Calculated properties

| Compound | Space group | Case | Functional | Remark | Result |
|---|---|---|---|---|---|
| gaseous TeF | - | name: tellurium monofluoride | ωB97M-V//ωB97X-D3(BJ) | - | electron affinity E(optimized neutral) − E(optimized anion) 2.11 eV |
| Al2Sc | Fd-3m | interstitial Al | DFT-r2SCAN | not checked against measurements | defect formation energy (effective), E_f^eff, for the on-stoichiometry crystal at 300 °C 3.95 eV |
| gaseous Ta(SiMe3)F4⁺ | - | doublet, rearranged, cation of: tetrafluoro(trimethylsilyl)tantalum | ωB97X-D3(BJ) | - | zero-point energy 3.303 eV |
| GaAs | F-43m | (111) equi-biaxial tensile straining with free Poisson relaxation perpendicular to the plane | DFT-r2SCAN | - | ρv² of the softest acoustic branch as q → 0 (ε_biaxial = 16%) 11.7 GPa |
| Pca2_1 HfO2 (001) slab in vacuum (2 cation layers) | - | polar c axis, 1×2 supercell, 1 O²⁻ added to the positive surface and as many removed from the negative surface per 52 Å² cell, surfaces labeled by the as-cut polarization | PBEsol on r2SCAN+rVV10 geometries | not checked against measurements; the film left that phase as it relaxed, and what it became depends on the search | slab energy in excess of the bulk crystal divided by the total area of both surfaces 1.334 J/m^2; energy above the bulk monoclinic (P21/c) polymorph 1150.4 meV per cation; vacuum level difference between the polar faces (positive minus negative) 0.00 eV |
| bare TiN(100) | - | surface Ti atom (bonded to 5 N, and to Cl of the adsorbate; 0.1 Å below the adsorbate-free surface's top heavy atom; one of 2 alike) beside reacted SiH2Cl2 (split into ClH2Si (on Ti) and Cl (on Ti)), coverage 0.86 per nm² | r2SCAN+rVV10 | other products may be lower | shortest Ti-N bond distance 2.08 Å; maximum bond distance r_max(Ti–N) 2.13 Å; distance from surface Ti to the bonded Cl atom of the adsorbate 2.60 Å |
| the aqueous half-reaction [Pt(OH)4(H2O)2] + 2 e⁻ ⇌ [Pt(OH)4]²⁻ + 2 H2O | - | - | ωB97M-V/SMD//B3LYP-D4 with 12 explicit outer waters | the method's mean absolute error on like measurements is 0.19 V | standard reduction potential vs. SHE 0.40 V |
| amorphous Ga-Zn oxide (Ga:Zn = 1:2) | - | O atom (neighbours Ga at 1.87 Å (which has 4 O), Ga at 1.89 Å (4 O), Ga at 2.00 Å (4 O); 2.35 Å from the defect) at an O vacancy (charge +1; the missing O was bonded to 1 Ga and 2 Zn; nearest metals Ga at 1.7 Å, Zn at 1.9 Å, Zn at 2.3 Å, Ga at 3.0 Å and Ga at 3.5 Å) | LAK on r2SCAN geometries | a learned potential made the glass; this form is never the stable one in HSE06 | N_s↑ − N_s↓ in the atom's PAW sphere 0.009 electrons; atomic p spin population (PAW sphere) 0.083 electrons |
| AlSb | F-43m | Al-site As (AsAl) | DFT-HSE06 | - | free-to-bound emission linewidth at room temperature (electron capture in charge state +1) 0.20 eV |
| inward F diffusion at stepped Mo(321) | - | F coverage 1.8 atoms/nm², from the most stable surface site to the most stable subsurface site up to 2.15 Å deep | RPBE on rescaled rev-vdW-DF2 geometries | not checked against measurements | zero-point-exclusive overall barrier height 5.98 eV |
| amorphous oxide with a metal composition of In:Ga:Zn = 5:1:3 | - | 12 O atoms (those within 4 Å of the defect) at interstitial H (charge -1; as H on metal; nearest metals Zn at 1.7 Å, Zn at 1.8 Å, Zn at 1.9 Å, In at 3.3 Å and In at 3.3 Å) | DFT-r2SCAN | not checked against measurements; a learned potential made the glass; usually not the lowest form at this charge; without the cell's charged background, about 0.2 eV higher per unit of positive charge | average initial-state O 1s BE shift vs. the same atoms in the defect-free cell -0.20 eV |
| gas-phase reaction Sn(NEt2)4 + HF → SnF(NEt2)3 + HNEt2 | - | - | PBE0-D3(BJ) | not checked against measurements; the reactants first form a complex; the barrier from the reactants' complex may be much higher | ΔH‡ (298 K), one step, relative to separated reactants -55.3 kJ/mol; ΔS^‡ of the elementary step at 298 K and 1 bar, vs. separated reactants -162 J/(mol K) |
| F on O's site in amorphous InGaZnO4 of low density (5.24 g/cm³) | - | mean over 3 sites with 1 Ga + 1 Zn around the defect's anion, Fermi level at the conduction band minimum, against ½F2 and ½O2 | DFT-HSE06 | a learned potential made the glass; not checked against measurements | defect formation energy E^f[X^q] for q = +1 -0.70 eV |
| SiClCH2CHCH2(ads) → SiCH2CHCH2(ads) + Cl(ads) on Si-terminated IrSi(011) (axes b < a < c) | - | - | RPBE//rev-vdW-DF2 | not checked against measurements | ΔE of reaction with adsorbates at infinite separation -0.44 eV |
| amorphous Si3N4 with 4.3 NH2 and 4.3 NH per nm² | - | reaction N-H* + MoCl5 → N-MoCl4* + HCl at a full inhibitor layer of acetic acid (bound by AcOH + NH2* → C2H3O2* + NH3; 4.3 per nm²), less one molecule per cell,, 1.16 nm² cell | HSE06-D3(BJ)//r2SCAN+rVV10 | not checked against measurements; a higher saddle may lie on the way; from a constrained structure, not a true saddle; its edge-sharing tetrahedra may be unusually reactive; one patch of a glass that a learned potential made; the slab has a lower form | energy of the transition state with respect to the separated reactants -1.15 eV; reaction barrier from the adsorbed state 0.17 eV; increase in TS energy caused by the inhibitor, relative to the uninhibited surface, each at its best site 0.12 eV |
| WC-type TaN | - | Ta-site Zr (ZrTa) | DFT-r2SCAN | a doubtful electronic state; not checked against measurements | lowest principal value of the force dipole tensor (positive when it dilates the crystal) 6.1 eV; median of the three elastic dipole tensor eigenvalues (positive when the crystal tends to expand) 7.6 eV; P_1 (elastic dipole principal values ordered P_1 ≥ P_2 ≥ P_3, positive for dilatation of the crystal) 7.6 eV |